Simulation summary

- Ba1 Cs2 O6 Sn2 [I4/mmm]: r²SCAN crystallographic density D$_x$ 5.86 g/cc, E$_{hull}$ (compound itself excluded from the hull) 166 meV atom⁻¹, cohesive energy 4.36 eV/atom